First-principles data

## Sr4CdAg3In4 (Pm)
DFT (r2SCAN) results
E_f: -0.48 eV/atom

## VRh4 (I4/m)
rMS-RPBEl results
E_f: -0.27 eV/atom

## Mg3CaO4 (Pmmm)
SevenNet-0 (machine-learned potential) results
atomic volume: 10.8 A^3/atom

## Mo2Sn3Pb (Fmm2)
DFT (LDA) results
near-Fermi-level density of states (DOS, window half-width ≈ 0.2 eV): 0.525 states/eV per atom